Formula, Space group, Case, Method, Remark, Result
gallium(III) nitride (GaN), -, "boron replacing gallium complexed with arsenic replacing nitrogen, charge +1, Cs symmetry, local vibrational mode: the 5th highest of 7, mainly a stretch of As-B, in a phonon gap", r²SCAN, "its lab check passed, but had no case like this", vibrational frequency in the harmonic approximation 456 cm^-1; harmonic vibrational frequency with the defect's ¹¹B replaced by ¹⁰B 463 cm^-1; harmonic LVM frequency for ¹⁵N instead of ¹⁴N at one nitrogen located 1.58 Å from the defect boron 450 cm^-1
H-passivated diamond(111) with a single H on each top-layer C, -, "band of the symmetric C-H stretch of CH3 bonded to N (6 modes per cell) at the reacting site after the step C-H* + Hf(NMe2)4 → C-Hf(NMe2)3* + HNMe2, cell area 0.9 nm²", r2SCAN+rVV10, the product may have lower forms, intensity-weighted average harmonic wavenumber 2923 cm^-1; fundamental frequency in the Morse oscillator model 2794 cm^-1; harmonic frequency with H replaced by D 2101 cm^-1
α-cristobalite SiO2(101) with a single-silanol density of 4.9 nm⁻², -, "band of the O-H stretch of hydrogen-bonded OH bonded to Si (one mode per cell) at the reacting site before the step O-HfCl2(OH)* + H2O → O-HfCl(OH)2* + HCl (earlier: HfCl4 binds at O-H and loses Cl as HCl, then H2O replaces the grafted group's Cl with OH, releasing HCl), cell area 1.6 nm²", r2SCAN+rVV10, such values missed their lab check in r2SCAN+rVV10, vibrational frequency in the harmonic approximation 3408 cm^-1; harmonic frequency with H replaced by D 2489 cm^-1
β-Si3N4(0001) surface terminated with 6.0 OH and 6.0 NH per nm², -, "band of the N-H stretch of weakly hydrogen-bonded NH bonded to two Si (one mode per cell) at the reacting site after the step O-H* + HfCl4 → O-HfCl3* + HCl, cell area 1.5 nm²", PBEsol, such values missed their lab check in r2SCAN+rVV10; the product may have lower forms, vibrational frequency in the harmonic approximation 3369 cm^-1
alpha-aluminum oxide, -, "oxygen self-interstitial complexed with yttrium replacing aluminum, charge 0, C1 symmetry, local vibrational mode: the highest of 2, mainly a stretch of O-O", RPBE at r2SCAN's lattice, "its lab check passed, but had no case like this", vibrational frequency in the harmonic approximation 1064 cm^-1
gallium(III) arsenide (GaAs), -, "silicon replacing gallium complexed with copper replacing gallium, charge -1, Cs symmetry, local vibrational mode: the 3rd highest of 3", HSE06 at r2SCAN's lattice, -, "harmonic vibrational frequency (64-site supercell, single k-point) 368 cm^-1"
clean (111) surface of iridium, -, "band of the skeletal bend at N bonded to two C, Hf and Ir (mixed with the skeletal bend at Hf bonded to three Ir and three N; the lower in wavenumber of 2 such; 2 modes per cell) at the reacting site after the step Hf(NMe2)4 → Hf(NMe2)3* + NMe2*, cell area 1.0 nm²", r2SCAN+rVV10, such values missed their lab check in r2SCAN+rVV10; the product may have lower forms, intensity-weighted average harmonic wavenumber 448 cm^-1; harmonic frequency with H replaced by D 387 cm^-1
clean (110) surface of molybdenum, -, "band of the antisymmetric deformation of CH3 bonded to N (the higher in wavenumber of 2 such; 2 modes per cell) at the reacting site before the step NMe2* → NMe* + CH3* (earlier: NMe2 is adsorbed alone), cell area 1.1 nm²", rev-vdW-DF2, such values missed their lab check in r2SCAN+rVV10, intensity-weighted average harmonic wavenumber 1431 cm^-1
indium(III) phosphide (InP), -, "phosphorus-on-indium antisite defect complexed with beryllium replacing indium, charge 0, Cs symmetry, local vibrational mode: the highest of 13 found about its light atoms", HSE06 at r2SCAN's lattice, further local modes may be missing, "harmonic vibrational frequency (64-site supercell, single k-point) 487 cm^-1"
polar orthorhombic hafnia, Pca21, "yttrium replacing hafnium complexed with nitrogen replacing oxygen, charge +1, at a 3-fold site of O, C1 symmetry, local vibrational mode: the only one, mainly a stretch of O-N", HSE06 at r2SCAN's lattice, "its lab check passed, but had no case like this", vibrational frequency in the harmonic approximation 1144 cm^-1
zircon (ZrSiO4), -, "phosphorus replacing silicon complexed with phosphorus replacing silicon, charge 0, Cs symmetry, local vibrational mode: the only one", RPBE at r2SCAN's lattice, "its lab check passed, but had no case like this; the structure may be metastable in r2SCAN; may lie within the host's longitudinal optical band", vibrational frequency in the harmonic approximation 1107 cm^-1
hexagonal La2O3, P-3m1, "Al on La's site next to a vacancy of O, charge -1, at a 4-fold site of O, C1 but nearly Cs symmetry, local vibrational mode: the highest of 2", HSE06 at r2SCAN's lattice, "its lab check passed, but had no case like this", vibrational frequency in the harmonic approximation 582 cm^-1
amorphous InGaZnO4 with 6.9 OH per nm², -, "band of the bend of OH bonded to Ga (one mode per cell) at the reacting site after the step O-SiH2(NEt2)* + H2O → O-SiH2(OH)* + HNEt2 (earlier: SiH2(NEt2)2 binds at O-H and loses NEt2 as HNEt2), 1.2 nm² cell", PBEsol, "such values missed their lab check in r2SCAN+rVV10; one small patch, and a learned potential made the glass; the product may have lower forms", vibrational frequency in the harmonic approximation 825 cm^-1
clean (111) surface of copper, -, "band of the bend of CH bonded to two C and Ru (mixed with the C-C stretch of CH bonded to two C and Ru; the 3rd highest in wavenumber of 6 such; 2 modes per cell) at the reacting site after the step RuCp2 → Ru(C5H5)* + C5H5*, cell area 0.9 nm²", PBEsol, such values missed their lab check in r2SCAN+rVV10; the product may have lower forms, intensity-weighted average harmonic wavenumber 1025 cm^-1
HfZrO4, Pc, "Mg on Hf's site next to N on O's site, polar orthorhombic phase, Hf and Zr in alternate (001) planes, charge +2, at a 3-fold site of O, C1 symmetry, local vibrational mode: the highest of 2", r²SCAN, "its lab check passed, but had no case like this", vibrational frequency in the harmonic approximation 1133 cm^-1; harmonic frequency ω with nitrogen-15 substituted for the defect's nitrogen-14 atom 1111 cm^-1
aluminum nitride (AlN), -, "silicon replacing aluminum complexed with boron replacing aluminum, charge 0, C1 symmetry, local vibrational mode: the 3rd highest of 3, mostly of atoms other than the defect's B and Si, in a phonon gap", r²SCAN, "its lab check passed, but had no case like this", vibrational frequency in the harmonic approximation 601 cm^-1; harmonic vibrational frequency with the defect's ¹¹B replaced by ¹⁰B 604 cm^-1; harmonic LVM frequency for ¹⁵N instead of ¹⁴N at one nitrogen located 1.60 Å from the defect boron 593 cm^-1
4H-silicon carbide, -, "oxygen interstitial defect complexed with aluminum replacing silicon, 4H polytype, charge 0, Cs symmetry, local vibrational mode: the highest of 2, mainly a stretch of C-O", r²SCAN, -, vibrational frequency in the harmonic approximation 1238 cm^-1; ¹⁸O-labelled mode wavenumber in the harmonic approximation (label replacing the ¹⁶O of the defect) 1209 cm^-1; wavenumber ν̃ in the harmonic approximation (C-13 rather than C-12 at a site 1.38 Å away from the defect's O) 1212 cm^-1
clean (0001) surface of ruthenium, -, "band of the umbrella of CH3 bonded to three Ru (one mode per cell) at the reacting site after the step GaMe3 → GaMe2* + Me*, cell area 1.0 nm²", r2SCAN+rVV10, such values missed their lab check in r2SCAN+rVV10; the product may have lower forms, vibrational frequency in the harmonic approximation 1183 cm^-1; harmonic frequency with H replaced by D 889 cm^-1
germanium (Ge), -, "substitutional antimony impurity complexed with a substitutional aluminum impurity, at the measured lattice, charge 0, C3v symmetry, local vibrational mode: the 2nd highest of 2, mainly a stretch of Sb-Al", PBEsol, -, "harmonic vibrational frequency (64-site supercell, single k-point) 320 cm^-1"
hydroxylated m-ZrO2(001) surface at a bridging OH coverage of 7.5 nm⁻², -, "band of the rock of CH3 bonded to Si (mixed with the antisymmetric Si-C stretch of CH3 bonded to Si; bend of OH bonded to two Zr; the 3rd highest in wavenumber of 3 such; 2 modes per cell) at the reacting site after the step O-H* + SiMe3(NMe2) → O-SiMe3* + HNMe2, cell area 1.1 nm²", rev-vdW-DF2, such values missed their lab check in r2SCAN+rVV10; the product may have lower forms, intensity-weighted average harmonic wavenumber 682 cm^-1
"hydroxylated wurtzite ZnO(0001), with 5.6 bridging OH per nm²", -, "band of the O-H stretch of OH bonded to three Zn (3 modes per cell) at the reacting site before the step O-H* + HfCl4 → O-HfCl3* + HCl, 1.1 nm² cell", rev-vdW-DF2, such values missed their lab check in r2SCAN+rVV10; the slab has an unscreened polarization field, intensity-weighted average harmonic wavenumber 3668 cm^-1
clean (110) surface of tantalum, -, "band of the bend of CH bonded to two C and Ta (the lower in wavenumber of 2 such; one mode per cell) at the reacting site after the step RuCp2 → Ru(C5H5)* + C5H5*, cell area 1.2 nm²", r2SCAN+rVV10, such values missed their lab check in r2SCAN+rVV10; the product may have lower forms, vibrational frequency in the harmonic approximation 599 cm^-1; harmonic frequency with H replaced by D 433 cm^-1
"Si(100)-(2×1), with one H on each dimer atom", -, "band of the antisymmetric C-H stretch of CH3 bonded to O (mixed with the symmetric C-H stretch of CH3 bonded to C; 2 modes per cell) at the reacting site after the step Si-H* + Hf(MeCp)2Me(OMe) → Si-Hf(MeCp)2(OMe)* + CH4, 1.2 nm² cell", PBEsol, the product may have lower forms, intensity-weighted average harmonic wavenumber 2957 cm^-1
zinc-blende Si0.5Ge0.5, -, "silicon vacancy complexed with carbon replacing silicon, an ordered alloy, charge +1, Cs symmetry, local vibrational mode: the highest of 3", r²SCAN, the cell may be too small; may depend on the cell's size and k-points, vibrational frequency in the harmonic approximation 545 cm^-1; harmonic frequency with ¹³C substituted for ¹²C at the defect C atom 526 cm^-1
clean (110) surface of tungsten, -, "band of the Mo-Cl stretch of Cl bonded to Mo (one mode per cell) at the reacting site before the step MoO2Cl* → MoO2* + Cl* (earlier: MoO2Cl2 dissociates at its bond to Cl), cell area 1.1 nm²", r2SCAN+rVV10, "such values missed their lab check in r2SCAN+rVV10; other bonds also changed, which the equation doesn't show", vibrational frequency in the harmonic approximation 376 cm^-1
tetragonal germania, -, "nitrogen replacing oxygen complexed with aluminum replacing germanium, charge +4, C1 symmetry, local vibrational mode: the 2nd highest of 4 found about its light atoms, an asymmetric O-N-O stretch", HSE06 at r2SCAN's lattice, "its lab check passed, but had no case like this; the defect has a further local mode, which wasn't calculated; further local modes may be missing", vibrational frequency in the harmonic approximation 1296 cm^-1
cubic scandia, -, "nitrogen replacing oxygen complexed with aluminum replacing scandium, charge +4, C1 symmetry, local vibrational mode: the 3rd highest of 6 found about its light atoms", RPBE at r2SCAN's lattice, "its lab check passed, but had no case like this", vibrational frequency in the harmonic approximation 813 cm^-1
aluminum arsenide (AlAs), -, "hydrogen interstitial defect complexed with beryllium replacing aluminum, charge 0, C3v symmetry, local vibrational mode: the highest of 5, mainly a stretch of As-H", RPBE at r2SCAN's lattice, -, "harmonic vibrational frequency (64-site supercell, single k-point) 2002 cm^-1"